Simulation summary

| crystal | case | theory | remark | result |
|---|---|---|---|---|
| initially bare AlN(10-10), after adsorbing 19.4 H per nm² | 0.93 nm² cell | r2SCAN+rVV10 | a rebuilt layer, which a real surface needn't reach; from a provisional projection | mean ICOHP of the intact back bonds to N before the modification (lifted surface Al bonded to 3 H of the added atoms) -7.38 eV; mean ICOHP of the intact back bonds to N after the modification (lifted surface Al bonded to 3 H of the added atoms) -5.66 eV |
| Br/TiN(100) with 16.8 Br atoms nm⁻² adsorbed on the originally clean surface | lateral cell area of 0.71 nm² | r2SCAN+rVV10 | a rebuilt layer, which a real surface needn't reach; from a provisional projection; the slab may be too thin | mean ICOHP of the intact back bonds to N before the modification (surface Ti bonded to 1 Br of the added atoms) -3.18 eV; mean ICOHP of the intact back bonds to N after the modification (surface Ti bonded to 1 Br of the added atoms) -3.93 eV |
| initially bare GaN(10-10), after adsorbing 6.1 F per nm² | 0.99 nm² cell | r2SCAN+rVV10 | a rebuilt layer, which a real surface needn't reach; from a provisional projection | mean ICOHP of the intact back bonds to N before the modification (surface Ga bonded to 1 F of the added atoms) -6.12 eV; mean ICOHP of the intact back bonds to N after the modification (surface Ga bonded to 1 F of the added atoms) -6.03 eV |
| β-Si3N4(0001) with 6.0 F and 6.0 NH per nm², after replacing 2.0 N per nm² by 3 F each | 1.50 nm² cell | r2SCAN+rVV10 | a rebuilt layer, which a real surface needn't reach; from a provisional projection | mean ICOHP of the intact back bonds to N before the modification (lifted surface Si bonded to 2 F of the added atoms) -8.20 eV; mean ICOHP of the intact back bonds to N after the modification (lifted surface Si bonded to 2 F of the added atoms) -8.59 eV |
| initially bare cubic TaN(100), after adsorbing 15.6 Cl per nm² | 0.77 nm² cell | r2SCAN+rVV10 | a rebuilt layer, which a real surface needn't reach; from a provisional projection; r2SCAN+rVV10's magnetism here may be an artefact; the slab may be too thin; the starting surface has a lower form | mean ICOHP of the intact back bonds to N before the modification (lifted surface Ta bonded to 1 Cl of the added atoms) -3.29 eV; mean ICOHP of the intact back bonds to N after the modification (lifted surface Ta bonded to 1 Cl of the added atoms) -3.87 eV |